DFT results

With PBEsol on r2SCAN geometries, we obtain for an B atom occupying an Ni site in amorphous Ni₅₀Zr₅₀ (average over sites) (remark: not checked against measurements; a learned potential made the glass; only 2 sites gave a value; sites were chosen for an easy hop of the host's atom) a binding energy of the solute–V_Ni pair at neighbouring sites (positive = bound) of 0.12 eV and a ΔE‡ for the hop into a neighboring Ni vacancy of 1.04 eV. Calculations on W on Ni's site in amorphous Ni50Zr50 (mean over sites) with DFT-r2SCAN (remark: not checked against measurements; a learned potential made the glass; only 1 site gave a value; sites were chosen for an easy hop of the host's atom) yield a binding energy of the solute–V_Ni pair at neighbouring sites (positive = bound) of -0.07 eV and a ΔE‡ for the hop into a neighboring Ni vacancy of 0.73 eV.